DFT results

compound  symmetry  theory  remark  energy relative to the P4/mmm order [meV/atom]
orthorhombic TaVAl₆  Amm2  BEEF-vdW  doubtful: it includes the strain energy of another functional's geometry  1.508
SrLa3Mg4  I41/amd  PET-OMat-S (machine-learned potential)  -  -0.192